{"formula": "LiAlTi2O6", "sg": "No. 25", "xc": "r2SCAN", "hole mass (harmonic mean over directions) [m_e]": 1.736}
{"formula": "Pb2ScBiSn2O9", "sg": "No. 65", "xc": "BLYP", "remark": "doubtful", "hole mass (harmonic mean over directions) [m_e]": 1.558}
{"formula": "ZnAs2Te", "sg": "No. 160", "xc": "v2-sregTM", "hole mass (harmonic mean over directions) [m_e]": 0.248}
{"formula": "C6H7N3O3", "sg": "No. 14", "case": "-0.8% (001) biaxial strain", "xc": "optB88-vdW", "hole mass (harmonic mean over directions) [m_e]": 5.532}
{"formula": "urea (CH4N2O)", "sg": "No. 113", "case": "pressurized to 6 GPa", "xc": "TASK", "hole mass (harmonic mean over directions) [m_e]": 4.810}
{"formula": "C6H6AlIO2", "sg": "No. 2", "case": "pressurized to 1 GPa", "xc": "rev-vdW-DF2", "remark": "doubtful", "hole mass (harmonic mean over directions) [m_e]": 2.187}
{"formula": "Ca6MoWO12", "sg": "No. 148", "case": "uniaxial strain ε = +1% along [11-20]", "xc": "PBEsol", "remark": "doubtful", "hole mass (harmonic mean over directions) [m_e]": 3.250}
{"formula": "Cd5Pb2Se7", "sg": "R3m", "xc": "PBEsol", "hole mass (harmonic mean over directions) [m_e]": 1.164}
{"formula": "Sc3InN4", "sg": "C2/c", "xc": "rev-vdW-DF2", "hole mass (harmonic mean over directions) [m_e]": 0.570}
{"formula": "C18H10F3NO6S4", "sg": "No. 2", "xc": "LDA", "remark": "doubtful", "hole mass (harmonic mean over directions) [m_e]": 7.077}
{"formula": "Pb2YSbO6", "sg": "No. 225", "xc": "LDA", "remark": "doubtful", "hole mass (harmonic mean over directions) [m_e]": 1.676}
{"formula": "ZnV2O6", "sg": "No. 38", "xc": "OFR2", "remark": "doubtful", "hole mass (harmonic mean over directions) [m_e]": 1.670}
{"formula": "Rb2LiAuH6", "sg": "No. 139", "case": "uniaxial strain ε = +1% along [100]", "xc": "GLLB-SC", "remark": "doubtful", "hole mass (harmonic mean over directions) [m_e]": 1.204}
{"formula": "kyanite (Al2SiO5)", "case": "-1.2% (100) biaxial strain", "xc": "PBEsol", "hole mass (harmonic mean over directions) [m_e]": 2.236, "energy relative to the unstrained cell [meV/atom]": 3.710, "mean in-plane stress, positive in tension [GPa]": -5.041}
{"formula": "NaCrSe2", "sg": "No. 164", "xc": "LDA", "hole mass (harmonic mean over directions) [m_e]": 2.340, "shear modulus (Hill average) [GPa]": 33.45, "Young's modulus (Hill average) [GPa]": 84.34, "elastic constant C11 [GPa]": 115.2, "elastic constant C12 [GPa]": 39.10, "elastic constant C13 [GPa]": 33.51}
{"formula": "Zn3PbHg2S6", "sg": "No. 1", "xc": "r2SCAN+SOC", "remark": "doubtful", "hole mass (harmonic mean over directions) [m_e]": 1.227}
{"formula": "GaAl4N5", "sg": "No. 87", "case": "[100] axis strained by -4.5%, remaining dimensions unchanged", "xc": "r2SCAN", "hole mass (harmonic mean over directions) [m_e]": 0.645, "energy relative to the unstrained cell [meV/atom]": 32.20, "uniaxial stress, positive in tension [GPa]": -28.64}
{"formula": "MgGaAlS3Se", "sg": "Cc", "xc": "SOGGA", "hole mass (harmonic mean over directions) [m_e]": 0.883, "energy relative to the P1 order [meV/atom]": 39.94}
{"formula": "C4H12F4O2Se2Sn2", "sg": "No. 2", "xc": "PBEsol+D3(BJ)", "remark": "doubtful: the cell may not be fully relaxed", "hole mass (harmonic mean over directions) [m_e]": 2.529}
{"formula": "Mg2HgZn2Se5", "sg": "I-4m2", "xc": "r2SCAN+D4", "hole mass (harmonic mean over directions) [m_e]": 0.419}
{"formula": "CaRuO4", "sg": "I41/amd", "case": "-3% biaxial strain in the (001) plane, other dimensions held", "xc": "r2SCAN", "hole mass (harmonic mean over directions) [m_e]": 2.913, "largest spin moment on one atom [μB]": 1.067, "mean in-plane stress, positive in tension [GPa]": -6.456}
{"formula": "Cd4Te3Se", "sg": "No. 215", "case": "-0.8% (001) biaxial strain", "xc": "r2SCAN", "hole mass (harmonic mean over directions) [m_e]": 0.212, "energy relative to the unstrained cell [meV/atom]": 0.657, "mean in-plane stress, positive in tension [GPa]": -0.333}
{"formula": "Cs3NbO4", "sg": "Imm2", "case": "+1.5% biaxial strain in the (001) plane", "xc": "r2SCAN", "remark": "doubtful", "hole mass (harmonic mean over directions) [m_e]": 5.073}
{"formula": "AgAuZnSiS4", "sg": "No. 82", "case": "-1% (001) biaxial strain", "xc": "PBEsol", "remark": "doubtful", "hole mass (harmonic mean over directions) [m_e]": 0.897}
{"formula": "WMoO6", "sg": "No. 160", "case": "-0.5% (0001) biaxial strain", "xc": "MS2", "remark": "doubtful", "hole mass (harmonic mean over directions) [m_e]": 1.685}
{"formula": "SrLa2TiO6", "sg": "No. 148", "xc": "PBEsol", "hole mass (harmonic mean over directions) [m_e]": 1.537, "shear modulus (Hill average) [GPa]": 47.92, "Young's modulus (Hill average) [GPa]": 124.7, "elastic constant C11 [GPa]": 221.2, "elastic constant C12 [GPa]": 94.51}
{"formula": "PbSnZn2Te4", "sg": "No. 156", "xc": "r2SCAN+D3(BJ)", "hole mass (harmonic mean over directions) [m_e]": 0.416}
{"formula": "rhombohedral BiFeO3", "case": "+2% (11-20) biaxial strain", "xc": "PBEsol", "hole mass (harmonic mean over directions) [m_e]": 3.051, "largest spin moment on one atom [μB]": 3.543, "energy relative to the unstrained cell [meV/atom]": 4.561, "mean in-plane stress, positive in tension [GPa]": 2.946, "experimental value": "unstrained BiFeO3 (R3c): ordered moment 3.75 μB (for Fe)"}
{"formula": "C4H9P7", "sg": "P21/m", "xc": "HSE06+D3(BJ)", "remark": "doubtful", "hole mass (harmonic mean over directions) [m_e]": 1.830}
{"formula": "CaIrO3-type MgGeO3", "case": "+0.5% (001) biaxial strain", "xc": "TASK", "hole mass (harmonic mean over directions) [m_e]": 1.637}
{"formula": "LaTaO4", "sg": "Cmc21", "case": "+2.25% shear strain between [001] and [100]", "xc": "HLE17", "remark": "doubtful", "hole mass (harmonic mean over directions) [m_e]": 3.139}
{"formula": "C6HBr2N3O6", "sg": "No. 5", "case": "pressurized to 1.5 GPa", "xc": "TASK", "remark": "doubtful", "hole mass (harmonic mean over directions) [m_e]": 2.545}